DFT results

compound	space group	functional	result
CaCd2BeO4	I-42m, No. 121	r2SCAN meta-GGA	theoretical minimum direct band gap 1.82 eV
LuBiTe3	R3m, No. 160	HSE06 hybrid DFT	theoretical minimum direct band gap 1.42 eV
rubidium tellurite	C2/m, No. 12	HSE06 hybrid DFT	theoretical minimum direct band gap 4.93 eV
BaLu2O4	Pnma, No. 62	HSE06 hybrid DFT	theoretical minimum direct band gap 4.69 eV
Zn2TeS	Cm, No. 8	HSE06 hybrid DFT	theoretical minimum direct band gap 2.10 eV
LiZnBO3	Cc	r²SCANh	theoretical minimum direct band gap 5.70 eV; density ρ 3.73 g/cm^3; energy relative to competing phases 12 meV atom⁻¹
Rb2S	Pnma	HSE06 hybrid DFT	theoretical minimum direct band gap 3.12 eV